Q: What does r2SCAN+rVV10 give for Cu2HgGeS4 (001) covered by HfSiS (001)?
A: The shortest interatomic distance across the interface is 2.33 Å and the interfacial dipole energy is -0.28 eV.